Simulation summary

GGA-PBE predicts that Y₂C electride (112̄0) (slab thickness = 7.2 Å) has a surface energy per unit area of 1.23 J/m².
HSE06 gives the (0001) surface of α-quartz GeO2 (space group P3221) (9.5 Å film) a calculated energy gap of 5.21 eV. In experiments on bulk GeO2 (hexagonal, quartz type, P3121), the band gap is 6.6 eV.
GGA-PBE predicts that a slab model of the (0001) surface of Li (~10 Å thick) has a work function Φ of 3.55 eV.
PBE+D3(BJ) gives SnSiGe₈C₂ (space group Cm, monoclinic) an electronic DOS in a window of about ±0.4 eV centered on the Fermi energy of 0.095 states/eV per atom.